Calculated properties

r2SCAN+D3(BJ) run on TeBr in P-1, #2 finished: conduction-band effective mass = 0.31 m_0
r2SCAN+rVV10 run on TlH₂N in P2₁/m, #11, (001) biaxial strain, ε = +1.5% (remark: doubtful: a label or description may not fit the structure that was computed) finished: conduction-band effective mass = 0.34 m_0
PBEsol run on sodium pyrosilicate in P2/c, #13, (001) biaxial strain, ε = +2% finished: conduction-band effective mass = 0.46 m_0
PBEsol run on SrPtO₃ in Cmcm, #63 finished: conduction-band effective mass = 1.22 m_0